DFT results

Q: What does ωB97X-D3(BJ) give for gaseous RuS2⁻ (quartet, anion of: ruthenium disulfide) (remark: a ground state's spin is unsure)?
A: The Ru–S distance (center to ligand) is 2.099 angstrom and the θ_S-Ru-S is 122 °.